First-principles data

Compound & Symmetry & Case & Functional & Remark & Result & measured \\
\hline
Ca$_2$Li$_3$Sc$_3$ & Amm2 & - & r2SCAN & - & bulk modulus 26 GPa & - \\
β-Cl$_3$CrRb(1 0 0) surface & - & 18.0 Å film & MACE-MPA-0 (machine-learned potential) & not the ground state & surface energy 0.12 J/m2 & - \\
CaCuO$_6$ScSr & F$\bar{4}$3m & - & PBEsol+DMFT & - & largest lasting moment of a d shell in the paramagnet 0.000 μB; largest instantaneous moment of a d shell 0.983 μB & - \\
MgNiO3 & R-3 & (0001) surface, 18.0 Å film & r2SCAN+rVV10 & - & calculated band gap 1.16 eV & - \\
C$_2$HfZr & P$\bar{3}$m1 & Zr$_\text{i}$ (q = 0) center, 36-atom cell & HSE06 & - & density of states within about 0.4 eV of the Fermi level 0.163 states/eV per atom & - \\
In$_4$LaRh$_3$ & Im$\bar{3}$m & - & LAK & - & density of states within about 0.4 eV of the Fermi level 1.055 states/eV per atom & - \\
Al3Sb2As & Cmcm & - & r2SCAN & - & bulk modulus 71 GPa & - \\
beta-Co(1 1 1) surface & - & 10.0 Å film & PBEsol & - & density of states within about 0.2 eV of the Fermi level 1.138 states/eV per atom; spin polarisation near the Fermi level -73.50 %; largest spin moment on one atom 1.707 μB; magnetocrystalline anisotropy (positive for an easy axis) 0.028 meV/atom; magnetocrystalline anisotropy per area of the film (positive for an easy axis) 0.437 mJ/m²; orbital moment of the most magnetic element 0.073 μB & - \\
La$_4$PSnTe$_2$ & P2/m & - & vdW-DF-cx & - & density of states within about 0.4 eV of the Fermi level 0.370 states/eV per atom & - \\
Cr2TeO6 & - & (001) film, about 9 Å thick & HSE06 & - & electron affinity 5.39 eV & - \\
BGa$_2$N$_3$(1 0 0) surface & Imm2 & 5.9 Å film & HSE12s & - & calculated band gap 3.26 eV & - \\
Au$_4$Zn & R$\bar{3}$m & - & r2SCAN & - & formation energy -0.07 eV/atom & - \\
AsS$_2$Sc$_3$(10$\bar{1}$0) surface & P$\bar{3}$m1 & 12.9 Å film & optB86b-vdW & - & density of states within about 0.2 eV of the Fermi level 0.513 states/eV per atom & - \\
D022 Al$_3$Nb & - & As$_\text{Nb}$ center, 1 in 9 & PBEsol & - & density of states within about 0.4 eV of the Fermi level 0.232 states/eV per atom & - \\
GaHf$_4$N$_2$ & P2$_1$/m & N$_\text{Ga}$ (q = 0) center, 28-atom cell, from the pure elements & vdW-DF2 & doubtful: it includes the strain energy of another functional's geometry & formation energy -1.99 eV & - \\
Mg2C3 & C2/m & (010) surface, 14.0 Å film & LDA & doubtful: it includes the strain energy of another functional's geometry & surface energy 0.90 J/m2 & - \\
Ga$_3$In$_5$Sb$_8$ & P1 & - & r2SCAN & - & lattice constant a 4.525 Å; lattice constant b 7.847 Å; lattice constant c 15.68 Å & - \\
Hf$_2$MoO$_6$ & C2/m & - & HSE06 & - & largest spin moment on one atom 1.788 μB & - \\
Al$_2$N$_2$TaTi$_3$ & P3m1 & S$_\text{N}$ center (next to 3 Ta and 3 Ti), 1 in 8 & PBEsol & - & substitution energy 3.03 eV & - \\
Bi$_5$Pd$_2$SbZr$_4$ & Fmm2 & - & r2SCAN & - & mean distance from Bi to its 5 nearest neighbours 3.007 Å & - \\
Cu$_5$Ru & C2/m & - & PET-OMAD-S (machine-learned potential) & - & shear modulus (Hill average) 62.02 GPa; Young's modulus (Hill average) 166.4 GPa; Poisson's ratio (Hill average) 0.342; longitudinal speed of sound in a polycrystal 5.117 km/s; transverse speed of sound in a polycrystal 2.509 km/s; elastic Debye temperature 368.9 K & - \\
AlInP$_2$ & Cm & - & r2SCAN & - & formation energy -0.54 eV/atom & - \\
CaMnSb$_2$(1 0 0) surface & P4/nmm & 6.4 Å film & mBEEF & not the ground state & density of states within about 0.2 eV of the Fermi level 0.511 states/eV per atom; spin polarisation near the Fermi level 38.79 %; largest spin moment on one atom 3.119 μB & - \\
MgRu$_2$V(1 1 0) surface & P4/mmm & 6.3 Å film & r2SCAN & - & calculated band gap 0.00 eV & - \\
2H-CuO$_2$Y(11$\bar{2}$0) surface & - & 8.8 Å film & r2SCAN & - & electron affinity 1.54 eV & - \\
InSbGeTe4 & R3m & sheet, 2 layers & LDA & doubtful & ionization energy 5.43 eV & - \\
C$_{13}$F$_2$Hf$_3$Mo$_3$Zr$_9$ & P1 & far pair & HSE03 & - & density of states within about 0.4 eV of the Fermi level 0.215 states/eV per atom & - \\
N$_5$TiVZr$_3$(0 1 0) surface & Imm2 & 6.7 Å film & PBEsol & not the ground state & net magnetic moment 0.00 μB/atom & - \\
CdK$_2$P$_2$Rb$_2$ & R3m & - & PET-OMat-S (machine-learned potential) & - & bulk modulus 15 GPa & - \\
GeMn$_2$Rh$_3$ & - & (010)-oriented slab, about 13 Å thick (on the ordered crystal's own axes), with Cr for the outermost Mn & r2SCAN & - & density of states within about 0.2 eV of the Fermi level 0.620 states/eV per atom; spin polarisation near the Fermi level 54.24 %; largest spin moment on one atom 3.988 μB & - \\
Hf$_5$In(10$\bar{1}$0) surface & P$\bar{6}$2m & 14.1 Å film & r2SCAN & - & work function 3.18 eV & - \\
beta-cristobalite O$_2$Si & I$\bar{4}$2d & - & MACE-MPA-0 (machine-learned potential) & - & formation energy -2.98 eV/atom & O2Si (phase not stated): formation enthalpy -217.7 kcal/mol, or -3.147 eV/atom (298 K, crystalline) \\